Calculated properties

Within DFT (r2SCAN), yttrium dicarbide (YC₂) (C2/m, #12) is found to have a states at the Fermi level of 0.088 per eV per atom.
BaPdAuGaSn (P4/nmm, #129) was studied in DFT (r2SCAN), where its states at the Fermi level equals 0.33 per eV per atom.
MoCr₂ (Cmcm, #63) was studied in DFT (r2SCAN), where its states at the Fermi level equals 0.28 per eV per atom.
Within DFT (r2SCAN), NaAmBO3 (C2/m) is found to have a states at the Fermi level of 0.064 per eV per atom.
Within DFT (r2SCAN), SrNi2Ge2 (P4/nmm) is found to have a states at the Fermi level of 0.53 per eV per atom.
Within DFT (r2SCAN), SrMgIrO₆ (P312, #149) is found to have a states at the Fermi level of 0.30 per eV per atom.
LaScB₁₂ (P4/mmm, #123) was studied in DFT (r2SCAN), where its states at the Fermi level equals 0.14 per eV per atom.
Sc₈C₃NS₃ (R-3m, #166) was studied in DFT (r2SCAN), where its states at the Fermi level equals 0.22 per eV per atom.
MgCoIn (Pmmm) was studied in DFT (r2SCAN), where its states at the Fermi level equals 0.13 per eV per atom.
Within r2SCAN+U, Ba₃Mn₂MoO₉ (P-3m1, #164) is found to have a states at the Fermi level of 0.030 per eV per atom.
Within DFT (r2SCAN), Ti₂SnS₄ (C2/m, #12) is found to have a states at the Fermi level of 0.45 per eV per atom.
Within DFT (r2SCAN), Ca₂Rh₅ZnP₂ (P4/mbm, #127) is found to have a states at the Fermi level of 0.26 per eV per atom.
Within DFT (r2SCAN), Pd₈InGa₂ (Immm, #71) is found to have a states at the Fermi level of 0.30 per eV per atom.
Mg₆Ga₅ (C2/m, #12) was studied in DFT (r2SCAN), where its states at the Fermi level equals 0.34 per eV per atom.
Y₄MgSe₅ (I4/m, #87) was studied in DFT (r2SCAN), where its states at the Fermi level equals 0.40 per eV per atom.
CoIr3 (P63/mmc) was studied in DFT (r2SCAN), where its states at the Fermi level equals 0.84 per eV per atom.
Fe₂TiSn (P4/mmm, #123) was studied in DFT (r2SCAN), where its states at the Fermi level equals 0.54 per eV per atom.
Hf₂NbFe₅B₂ (P4/mbm, #127) was studied in DFT (r2SCAN), where its states at the Fermi level equals 0.19 per eV per atom.
Within DFT (r2SCAN), Li₄Tl₃Sn (I4/mmm, #139) is found to have a states at the Fermi level of 0.26 per eV per atom.
Within DFT (r2SCAN), ZrCoGe₃ (Cmmm, #65) is found to have a states at the Fermi level of 0.30 per eV per atom.
V₇Cr (I4/mmm, #139) was studied in DFT (r2SCAN), where its states at the Fermi level equals 1.50 per eV per atom.
Zr₂SeS₂ (C2/c, #15) was studied in DFT (r2SCAN), where its states at the Fermi level equals 0.48 per eV per atom.
Within r2SCAN+rVV10, Rb₃Tl₂NpSe₆ (C2/m, #12) is found to have a states at the Fermi level of 0.42 per eV per atom.
Within DFT (r2SCAN), Ca₅PdPt₄ (P4/mmm, #123) is found to have a states at the Fermi level of 0.19 per eV per atom.
Within DFT (r2SCAN), TaW3 (Fm-3m) is found to have a states at the Fermi level of 0.40 per eV per atom.
Within DFT (r2SCAN), NaTl₂ (I4/mmm, #139) is found to have a states at the Fermi level of 0.34 per eV per atom.
YPd₆Au₅ (Cmmm, #65) was studied in DFT (r2SCAN), where its states at the Fermi level equals 0.25 per eV per atom.
TiCu9 (C2/m) was studied in DFT (r2SCAN), where its states at the Fermi level equals 0.43 per eV per atom.
Within DFT (r2SCAN), Nb₄SiSb₂ (I4/mcm, #140) is found to have a states at the Fermi level of 0.60 per eV per atom.
Within DFT (r2SCAN), Y₃ZrZn₄ (P4/mmm, #123) is found to have a states at the Fermi level of 0.75 per eV per atom.
Ti4In5Al (P4/m) was studied in DFT (r2SCAN), where its states at the Fermi level equals 0.52 per eV per atom.
Nb₄CuC₂S (P-6m2, #187) was studied in DFT (r2SCAN), where its states at the Fermi level equals 0.27 per eV per atom.